rutile TiO2 ((110) film at +1% biaxial strain, space group Imma) was studied in r2SCAN+rVV10 (remark: not checked against measurements; its symmetry isn't settled), where its deformation energy vs. the unstressed lattice equals 10.1 meV per formula unit and its ⟨σ$_{∥}$⟩ (tension positive) equals 4.7 GPa.